intermetallic TiAu4Zn3 [P4/mmm, #123], Ni substituting for Au (Ni_{Au}), 1 in every 16 substituted by hybrid DFT (HSE06) → substitution energy 0.2 eV
Mg3RhIn3 [P63/mmc], Ga substituting for In, 1 in 12 by DFT-PBEsol → substitution energy 0.1 eV
zirconium rhodium germanide (Zr4RhGe) [I422, #97], Y substituting for Zr (Y_{Zr}), 1 in every 16 substituted by r2SCAN+SOC (remark: doubtful: it includes the strain energy of another functional's geometry) → substitution energy 0.4 eV
barium calcium manganese telluride (BaCaMnTe3) [Cmcm, #63], Bi substituting for Te (Bi_{Te}) (6-fold site), 1 in every 18 substituted by SevenNet-0 (machine-learned potential) (remark: not the ground state) → substitution energy 1.7 eV
Nb3Si2 [P4/mbm], Sc substituting for Nb (6-fold site), 1 in 18 by vdW-DF2 (remark: doubtful: it includes the strain energy of another functional's geometry) → substitution energy -0.7 eV
indium gallium aluminum antimonide (InGa3Al2Sb6) [P2, #3], B substituting for Ga (B_{Ga}) (6-fold site), 1 in every 12 substituted by DFT-PBEsol → substitution energy 2.5 eV
Mn2CoAl [F-43m], In substituting for Co, 1 in 8 by r2SCAN+rVV10 (remark: doubtful) → substitution energy 1.3 eV
intermetallic Rh2Al5 [P63/mmc, #194], Mg substituting for Al (Mg_{Al}) (next to 8 Al and 4 Rh), 1 in every 20 substituted by DFT-PBEsol → substitution energy 0.5 eV
lanthanum tin iodide (La2SnI2) [R-3m, #166], Sr substituting for La (Sr_{La}), 1 in every 14 substituted by HSE06+D3(BJ) → substitution energy 0.7 eV
platinum cobalt oxide (PtCoO2) [R-3m, #166], Au substituting for Pt (Au_{Pt}), 1 in every 7 substituted by DFT (r2SCAN) → substitution energy 1.0 eV
zirconium copper silicide (Zr3Cu4Si4) [C2/m, #12], W substituting for Zr (W_{Zr}) (12-fold site), 1 in every 9 substituted by hybrid DFT (HSE06) → substitution energy 3.0 eV
tungsten monoboride [C2/c, #15], Cd substituting for W (Cd_{W}), 1 in every 14 substituted by MACE-MPA-0 (machine-learned potential) → substitution energy 3.3 eV
MgAg2GeS4 [Pmn21], Sb substituting for Ge, 1 in 4 by hybrid DFT (HSE06) → substitution energy 1.7 eV
spinel GeCu2O4, Nb substituting for Cu (Nb_{Cu}), 1 in every 8 substituted by SOGGA (remark: doubtful: it includes the strain energy of another functional's geometry) → substitution energy -4.9 eV
indium tin bromide (InSnBr3) [R3c, #161], Pb substituting for In (Pb_{In}), 1 in every 6 substituted by DFT (LDA) (remark: doubtful: it includes the strain energy of another functional's geometry) → substitution energy 0.9 eV
Al6P2As3Sb [P3m1], S substituting for As (site 3 of 3), 1 in 9 by r2SCAN+D3(BJ)-ATM → substitution energy 0.4 eV